Calculated properties

At the PET-OMat-S+D3(BJ) (machine-learned potential) level, C18H10F3NO6S4 in P-1 (at 3 GPa) (remark: without LO-TO splitting) shows a highest Γ-point phonon frequency of 3176 cm^-1.
At the MACE-MPA-0 (machine-learned potential) level, GaRh₂Sc in #63 (remark: without LO-TO splitting) shows a highest Γ-point phonon frequency of 224 cm^-1.